DFT results

Crystal  Symmetry  Case  Theory  Remark  Result
α-AgSO₄  C2/c  -  HSE06  -  calculated lowest direct bandgap 1.97 eV
B2 F6 Te1  P2₁  -  r2SCAN+rVV10  -  enthalpy of formation -2.64 eV/atom
Bi1 O8 Ta1 Th2 (1 1 0)  I-42m  -  r2SCAN  perhaps lowered by a distortion  γ_surf 1.04 J m⁻²
NbO2  I41/amd  (101) surface  r2SCAN  -  γ_surf 0.94 J m⁻²
TlSr2Nb3O10  P4/mmm  -  r2SCAN  -  clamped-ion permittivity ε∞ computed with the r2SCAN functional 4.65
Ba7Ir2O13  P-1  -  r2SCAN  -  magnetic moment 0.00 μB per atom
C1 La1 N4 Sc3 Ta1  C2/m  -  r2SCAN  -  cell volume per atom 12.9 Å3/atom
K1 S2 Sb1  P1  -  r2SCAN  -  cell volume per atom 30.4 Å3/atom
Fe2(SeO4)3  R-3  -  r2SCAN+U  -  enthalpy of formation -1.02 eV/atom
Ba6Y6CoPd24Zn8  Pm-3m  -  r2SCAN  -  enthalpy of formation -0.68 eV/atom
Ca1 Cs4 H4 S1  I4/m  -  G0W0 with spin-orbit coupling  -  calculated electronic band gap 4.75 eV
C3 Mn6 Sn2  P4₂/m  -  r2SCAN  -  D_calc 6.97 g/cm^3; energy relative to competing phases 87 meV atom⁻¹; cohesive energy Ec 4.43 eV/atom; electronic density of states at the Fermi level N(EF) 0.39 per eV per atom
Bi2 S6 Zn3  I-43m  -  r2SCAN+rVV10  -  enthalpy of formation -0.66 eV/atom
Ra4TiO6  Cmcm  -  r2SCAN  -  G 34 GPa; modulus of elasticity 89 GPa
TaPt2  Pnma  (100) surface  r2SCAN  -  electron work function 4.90 eV
Bi1 Ca4 O6  R3  -  r2SCAN+rVV10  -  D_calc 4.82 g/cm^3; energy relative to competing phases 182 meV atom⁻¹; cohesive energy Ec 5.15 eV/atom